Task: estimate the r²SCAN+rVV10 result for the reaction N-H* + MoO2Cl2 → N-MoO2Cl* + HCl at a full inhibitor layer of benzoic acid (bound by PhCOOH + NH2* → C7H5O2* + NH3; 4.3 per nm²), less one molecule per cell, on a-Si3N4 with an areal density of 4.3 per nm² for NH2 and 4.3 per nm² for NH (in-plane cell area 1.16 nm²) (remark: an unconfirmed saddle; one patch of a glass that a learned potential made; the slab has a lower form).
Answer: partial charge of the reacting N atom at the transition state from Bader analysis -1.96 e, partial charge of the reacting H atom at the transition state from Bader analysis 0.42 e, partial charge of the reacting Mo atom at the transition state from Bader analysis 2.49 e and partial charge of the reacting Cl atom at the transition state from Bader analysis -0.53 e